Calculated properties

## amorphous Ga-Zn oxide (Ga:Zn = 1:5), Zn atom (bonded to 4 O; 2.56 Å from the defect) at an O vacancy (charge 0; the missing O was bonded to 1 Ga and 3 Zn; nearest metals Ga at 1.6 Å, Zn at 1.7 Å, Zn at 2.6 Å, Zn at 2.8 Å and Ga at 3.2 Å)
LAK on r2SCAN geometries results
remark: such values missed their lab check; a learned potential made the glass
⁶⁷Zn NQCC (C_Q): 35.4 MHz

## amorphous In-Zn oxide (In:Zn = 5:1), Zn atom (bonded to 5 O; 2.88 Å from the defect) at an O vacancy (charge 0; the missing O was bonded to 3 In; nearest metals In at 1.5 Å, In at 1.9 Å, In at 2.7 Å, In at 2.8 Å and Zn at 2.9 Å)
HSE06 on r2SCAN geometries results
remark: such values missed their lab check; a learned potential made the glass
⁶⁷Zn NQCC (C_Q): 17.9 MHz

## non-crystalline In–Ga–Zn oxide with [In]:[Ga]:[Zn] = 5:1:6, Zn atom (bonded to 4 O; to 5 O without the defect; 2.46 Å from the defect) at an O vacancy (charge +2; the missing O was bonded to 2 In and 2 Zn; nearest metals In at 2.2 Å, Zn at 2.5 Å, Zn at 2.5 Å, Zn at 2.9 Å and Zn at 3.2 Å)
r2SCAN results
remark: such values missed their lab check; a learned potential made the glass; includes a lasting rearrangement of the glass
⁶⁷Zn NQCC (C_Q): 18.6 MHz
η<sub>Q</sub>: 0.75

## non-crystalline In–Ga–Zn oxide with [In]:[Ga]:[Zn] = 1:2:1, Zn atom (bonded to 4 O at 1.94 to 2.09 Å), undefected host, quenched structure no. 5
r2SCAN results
remark: such values missed their lab check; a learned potential made the glass
⁶⁷Zn NQCC (C_Q): -18.4 MHz
η<sub>Q</sub>: 0.59